First-principles data

Formula; Symmetry; System; Functional; Remark; Result
(101̄0) slab in vacuum with 6 cation layers cleaved from bulk wurtzite ZnO (space group P6_3mc); -; 5 adsorbed H₂O per face in a 2×1 cell (34 Å²); PBEsol on r2SCAN+rVV10 geometries; not checked against measurements; 0 K formation energy E_form relative to wurtzite bulk (P63mc) and H₂O(g) -231.3 meV per cation
gas-phase silylation Nb((CH3)3CN)(N(CH3)2)3 + SiH4 → Nb((CH3)3CN)(N(CH3)2)2(SiH3) + HN(CH3)2; -; -; transition-state theory with Eckart tunneling on PBE0-D3(BJ)//ωB97X-D3(BJ); not checked against measurements; "log10 of the bimolecular rate constant in cm³/(molecule·s) at 100 °C (high-pressure limit) -26.0; log10 of the bimolecular rate constant in cm³/(molecule·s) at 200 °C (high-pressure limit) -23.0; log10 of the bimolecular rate constant in cm³/(molecule·s) at 300 °C (high-pressure limit) -21.1; log10 of the bimolecular rate constant in cm³/(molecule·s) at 400 °C (high-pressure limit) -19.7"
dissociation of adsorbed CH₃CH₂CH₃ into adsorbed CH₃CH₂CH₂ and H on the Hf/N-terminated HfN(100) surface; -; -; r2SCAN+rVV10//rev-vdW-DF2; "the same calculation in rev-vdW-DF2 missed its lab check; the program warned about an electronic state"; "forward barrier E_a,fwd, referenced to the adsorbed reactant 1.25 eV; E_TS − E(gas-phase reactant) 0.70 eV"
gaseous CrF3; -; -; ωB97M-V//PBE0-D3(BJ); -; spin-state splitting E_BS-doublet − E_quartet 83.2 kJ mol⁻¹
non-polar orthorhombic (Pbcn) Hf0.75Zr0.25O2 with uncompensated vacancies on 3.12% of the O sites; -; stress-free, one quasi-random Hf24Zr8O62 cell; HSE06 on r2SCAN+rVV10 geometries; not checked against measurements; "highest occupied level relative to that of the polar Pca2_1 phase, aligned at the anions 0.28 eV; lowest unoccupied level relative to that of the polar Pca21 phase, aligned at the anions -0.14 eV"
surface reaction Al(N(CH₃)₂)2I(ads) → Al(N(CH₃)₂)I(ads) + N(CH₃)₂(ads) on γ-TiAl(110) with Al termination; -; -; r2SCAN+rVV10//rev-vdW-DF2; "this method puts whole depositions too far uphill; the slab's lower magnetic state isn't used"; surface reaction energy ΔE, each adsorbate in its own cell 0.08 eV
hexagonal TaSi₂; P6₂22, no. 180; Si self-interstitial; PBEsol + transition-state theory with r2SCAN vibrations; the same calculation in r2SCAN missed its lab check on diffusion in compounds; log10 D_d ∥ c (defect diffusivity in cm²/s, T = 300 °C) -5.4
single Rh atom on freestanding monolayer 1H-TaS₂ with an O_S substitutional defect in the upper face; -; at its energetically most favourable site; rev-vdW-DF2; -; "Hirshfeld magnetic moment of Rh 0.00 μ_B; net magnetic moment (spin) 0 μ_B"
the gas-phase ion-pair formation e⁻ + GaH(NH2) → GaH⁺ + NH2⁻ + e⁻; -; -; CCSD(T)//ωB97X-D3(BJ); not checked against measurements; thermodynamic threshold (T = 0 K) 9.94 eV
non-crystalline InGaZnO₄ formed by cooling at 270 kelvin per picosecond; -; "O atom (bonded to 3 In; 3.57 Å from the defect) at interstitial H (charge +1; as a hydroxyl; nearest metals Zn at 2.6 Å, Ga at 2.7 Å, In at 2.7 Å, Zn at 2.7 Å and Zn at 2.8 Å)"; r2SCAN; "not checked against measurements; a learned potential made the glass; without the cell's charged background, about 0.2 eV higher per unit of positive charge; with the core hole its sign may differ"; "initial-state ΔBE(O 1s) vs. the O mean in the defect-free film -0.42 eV; O 1s binding energy shift in the initial-state approximation, relative to the same atom without the defect -0.03 eV"
B_Ru defect 4.4 Å below the Ru(101̄1) surface; -; -; RPBE on rescaled rev-vdW-DF2 geometries; the same calculation in rev-vdW-DF2 missed its lab check on pure metals; energy change on replacing one ruthenium atom with boron drawn from gaseous BH₃ less 3/2 H₂, the removed atom going to solid ruthenium 1.03 eV
bare AlN (101̄0) substrate; -; "surface Al atom (bonded to 3 N, and to Cl of the adsorbate; 0.1 Å below the adsorbate-free surface's top heavy atom) beside reacted SiH2Cl2 (split into ClH2Si (on Al and N) and Cl (on Al)), surface coverage 1.08 nm⁻²"; r2SCAN+rVV10; other products may be lower; "min. Al-N bond distance 1.77 angstrom; Al-N bond length (max) 1.88 angstrom; Al–Cl(ads) bond length 2.28 angstrom"
a free-standing (001) film of 3 cation layers cut from polar orthorhombic (Pca21) HfO2; -; polar axis c, 1×2 cell, with 1 × (O²⁻ added on the positive face and O²⁻ taken off on the negative face) per 52 Å² cell; r2SCAN+rVV10; "not checked against measurements; it may have no barrier to the lower form; only metastable"; "surface energy σ (mean of both faces) 2.38 J/m²; relative energy ΔE referenced to monoclinic P21/c bulk 1339.9 meV per cation; ΔE per added surface charge pair vs. the bare slab (ΔE < 0 is favorable) -2.078 eV; excess energy over the most stable geometry identified for the same slab 279 meV per cation; vacuum level of the positively polarized surface relative to the negatively polarized surface 0.76 eV; ΔIP vs. bare film (bulk VBM reference, mean of both surfaces) 0.60 eV"
6-atom Cu cluster on H-covered Si(100)-(2×1), each dimer atom bearing one H; -; unreacted with the surface; rev-vdW-DF2; "the same calculation in r2SCAN+rVV10 missed its lab check; rests on an intact structure that is metastable against reacting with the surface; the flat form isn't level"; energy of the heaped or upright form less the flat-lying form -0.15 eV
α-LiBi; -; -; r2SCAN + Boltzmann transport; this method missed its lab check; "a-axis phonon-limited resistivity at 295 K 9.65 micro-ohm cm; phonon-limited electrical resistivity along c at 295 K 24.6 micro-ohm cm; direction-averaged phonon-limited resistivity at 295 K 12.1 micro-ohm cm"
InGaZnO₄ (R3m) containing 3.1×10²¹ cm⁻³ of F_O defects (6.25% of O sites); -; crystal with Ga and Zn in separate layers, periodic array of neutral dopants, site beside 1 Ga and 3 Zn, at the undoped r2SCAN lattice, site symmetry 3m, no spin-orbit coupling; HSE06 on r2SCAN geometries; "this method missed its lab check; another form is close in energy, and other methods may prefer it"; "band-filling shift of the absorption edge for as many electrons in the rigid bands of the dopant-free host 2.012 eV; rigid-band conductivity effective mass of the pure host at the same free-electron density 0.637 m_e; rigid-band unscreened plasma energy of the pristine host at equal electron density 2.58 eV"